Formula; Symmetry; Case; Theory; Volume [Å³/atom]
Ta5WFe4; P4/mmm; at 3 GPa; HSE06 hybrid DFT; 15.3